First-principles data

With optB88-vdW//rev-vdW-DF2, we obtain for the Ru(0001) surface reaction between an adsorbed hfac ligand and H2O* that produces H(hfac)* and OH* (Hhfac: hexafluoroacetylacetone (enol), hfac: hexafluoroacetylacetonate) (remark: the same calculation in rev-vdW-DF2 missed its lab check; a lower minimum lies just before the saddle) a reaction barrier referenced to the separately adsorbed reactants of 0.08 eV.